[PBEsol at r2SCAN's lattice] zinc-blende InP (space group F-43m), vacancy of In next to interstitial H, charge -2, C3v symmetry, local vibrational mode: the 2nd highest of 3, a bend or wag of H across its bond to P, 2-fold degenerate: harmonic wavenumber for a supercell of 64 lattice sites with single-k-point sampling = 582 1/cm
[r2SCAN+rVV10] non-crystalline Si4O5N2, one CO molecule (remark: not checked against measurements; a learned potential made the glass; for the intact gas, which may also react with the glass; in some cells a lower site may be missing): 5-cell median of the bottleneck energy on the easiest diffusion path through the glass, relative to the most stable site = 1.83 eV, zero-point-corrected migration barrier (maximum along the most favorable pathway through the glass, referenced to the deepest site, median of 5 simulation cells) = 1.87 eV